Calculated properties

With r²SCAN, we obtain for a neutral Te vacancy (site 1 of 2) in La6Bi2AsTe3 in P-1 (36-atom cell, from the pure elements) a defect formation energy of 4.6 eV.